amorphous InGaZnO4 (cooled at 270 K/ps), O atom (bonded to 1 In and 2 Ga at 1.84 to 2.12 Å), defect-free, quenched sample 3
functional: HSE06 on r²SCAN geometries
remark: such values missed their lab check; a learned potential made the glass
electric quadrupole coupling constant C_Q of the O-17 nucleus: 5.37 MHz